Simulation summary

non-crystalline InGaZnO4, H atom (neighbours In at 1.80 Å (which has 4 O), In at 2.30 Å (5 O); nearest O at 2.65 and 2.77 Å) at an O vacancy holding one H (charge 0; as H on metal; the missing O was bonded to 3 In; nearest metals In at 2.0 Å, In at 2.2 Å, In at 2.3 Å, Zn at 3.1 Å and In at 3.1 Å) | LAK on r2SCAN geometries (remark: a learned potential made the glass; the structure isn't a minimum in HSE06; it may ionize in a larger cell; this form is never the stable one in HSE06) | local s spin magnetization inside the PAW sphere 0.020 electrons